* methyl-terminated amorphous SiO$_2$ with residual OH (2.8 Si-CH$_3$ and 1.4 OH per nm²), a model of SiOCH, reaction [C4H10O3P]* + Ru(PhEt)(Et-chd) → [C4H10O3P]Ru(PhEt)* + Et-chd (Ru(PhEt)(Et-chd) = (1-ethyl-1,4-cyclohexadiene)(ethylbenzene)ruthenium) at a full inhibitor layer of butylphosphonic acid (bound by BuPO3H2 + OH* → PC4H10O3* + H2O; 0.7 per nm²), 1.45 nm² cell: optB88-vdW//r2SCAN+rVV10 (remark: not checked against measurements; from a constrained structure, not a true saddle; one patch of a glass that a learned potential made; the constraint may raise the top; the products lie above the transition state; the slab may have a lower form) apparent activation energy relative to the separated reactants 1.62 eV
* bare Ru(0001), reaction Hf(NMe2)4 → C8H23HfN4* + H* (by C-H scission; Hf(NMe2)4 = tetrakis(dimethylamido)hafnium) at a full inhibitor layer of C6H6 (bound by C6H6 → C6H6*; 2.5 per nm²), less one molecule per cell,, 1.57 nm² cell: rev-vdW-DF2//r2SCAN+rVV10 (remark: not checked against measurements; an unconfirmed saddle; the inhibitors move aside, over an unknown barrier) apparent activation energy relative to the separated reactants -0.11 eV, E$_a$ from the adsorbed state 0.56 eV, ΔE$_{TS}$ = E$_{TS}$(with inhibitor) − E$_{TS}$(without inhibitor), best site on each surface 2.73 eV
* a-Si$_3$N$_4$ with 4.3 NH$_2$/nm² and 4.3 NH/nm², reaction [C5HF6O2]* + MoCl5 → Cl* + [C5HF6O2]MoCl4 at a full inhibitor layer of hexafluoroacetylacetone (enol) (bound by Hhfac + NH2* → C5HO2F6* + NH3; 1.7 per nm²), 1.16 nm² cell: rev-vdW-DF2//r2SCAN+rVV10 (remark: not checked against measurements; a higher saddle may lie on the way; its edge-sharing tetrahedra may be unusually reactive; one patch of a glass that a learned potential made; the slab has a lower form) apparent activation energy relative to the separated reactants 1.81 eV, E$_a$ from the adsorbed state 2.30 eV
* clean W(110) surface, reaction Hf(NMe2)4 → Hf(NMe2)3* + NMe2* (Hf(NMe2)4 = tetrakis(dimethylamido)hafnium) at a full inhibitor layer of methanesulfonic acid (bound by MeSO3H → CH3SO3* + ½ H2; 6.1 per nm²), 1.48 nm² cell: rev-vdW-DF2//r2SCAN+rVV10 (remark: not checked against measurements; an inhibitor lifts off the surface, over an unknown barrier; from a constrained structure, not a true saddle; includes a rearrangement of the surface; the inhibitors move aside, over an unknown barrier) apparent activation energy relative to the separated reactants 3.33 eV, E$_a$ from the adsorbed state 3.98 eV, ΔE$_{TS}$ = E$_{TS}$(with inhibitor) − E$_{TS}$(without inhibitor), best site on each surface 6.33 eV